Calculated properties

formula & symmetry & theory & result \\
\hline
GaMg3La4 & R-3m, #166 & PBEsol & atomic volume 28.5 Å3/atom \\
Ti4RhCu3 & P4mm & vdW-DF-cx & computed bandgap energy 0.00 eV \\
Zn4HfTi & F-43m, #216 & PBEsol & lowest optical phonon frequency at Γ (imaginary shown as negative) 101.0 cm-1 \\
In2Ba3O6 & I4/mmm, #139 & GW (G0W0 from HSE06) & computed smallest valence-to-conduction band gap at the same k-point 3.078 eV \\